{"compound": "ScTiNi4Al2", "space_group": "P4/mmm", "system": "Si atom occupying an Al lattice site (Si_Al) (14-fold site), 1-in-8 replacement", "method": "DFT-r2SCAN", "density of electronic states g(E) within roughly 0.4 eV on either side of the Fermi level [states/eV per atom]": 0.635}
{"compound": "Hf2NbTe6", "system": "sheet", "method": "DFT-HSE06", "density of electronic states g(E) within roughly 0.4 eV on either side of the Fermi level [states/eV per atom]": 0.412}
{"compound": "Zr6RhSb2", "space_group": "P31m", "system": "Pb atom occupying a Sb lattice site (Pb_Sb), 1-in-6 replacement", "method": "AM05", "density of electronic states g(E) within roughly 0.4 eV on either side of the Fermi level [states/eV per atom]": 0.893}
{"compound": "Zr6NbBi", "space_group": "Amm2", "method": "r2SCAN+SOC", "density of electronic states g(E) within roughly 0.4 eV on either side of the Fermi level [states/eV per atom]": 1.099}
{"compound": "6R-TaSe2", "space_group": "R3m", "system": "Hf atom occupying a Ta lattice site (Hf_Ta) (site 2 of 2), 5.56% Hf doping", "method": "r2SCAN+rVV10", "remark": "doubtful: the cells may differ in a second way, such as a distortion that only some of them made, so their differences needn't come from the stated change", "density of electronic states g(E) within roughly 0.4 eV on either side of the Fermi level [states/eV per atom]": 0.475}
{"compound": "Cr2Rh3", "space_group": "I4/mmm", "method": "DFT-r2SCAN", "density of electronic states g(E) within roughly 0.4 eV on either side of the Fermi level [states/eV per atom]": 0.984}
{"compound": "RhBi4", "space_group": "C2/m", "system": "neutral interstitial N atom (N_i), 30 atoms/cell", "method": "DFT-HSE06", "density of electronic states g(E) within roughly 0.4 eV on either side of the Fermi level [states/eV per atom]": 0.427}
{"compound": "La2NiS", "space_group": "Cmcm", "method": "DFT-PBEsol", "remark": "doubtful: it relaxed to a cell whose proportions differ from the given one's by over 8%", "density of electronic states g(E) within roughly 0.4 eV on either side of the Fermi level [states/eV per atom]": 0.768}
{"compound": "Pt9LiAg2", "space_group": "P-3m1", "method": "DFT-PBEsol", "density of electronic states g(E) within roughly 0.4 eV on either side of the Fermi level [states/eV per atom]": 0.784, "alloy formation enthalpy from the Pm-3m parent compounds Pt3Ag and Pt3Li [meV/atom]": 11.99}
{"compound": "RhIn2", "space_group": "P4/mmm", "system": "Pd atom occupying a Rh lattice site (Pd_Rh), 1-in-8 replacement", "method": "DFT-PBEsol", "density of electronic states g(E) within roughly 0.4 eV on either side of the Fermi level [states/eV per atom]": 0.486}
{"compound": "SnGe7C2", "space_group": "I-4m2", "system": "neutral C-on-Ge antisite (site 4 of 4), 50-atom cell", "method": "GFN1-xTB (tight binding)", "density of electronic states g(E) within roughly 0.4 eV on either side of the Fermi level [states/eV per atom]": 0.257}
{"compound": "La8Si5As", "space_group": "I-4", "system": "neutral interstitial B atom (B_i), 28 atoms/cell", "method": "DFT-PBEsol", "density of electronic states g(E) within roughly 0.4 eV on either side of the Fermi level [states/eV per atom]": 0.669}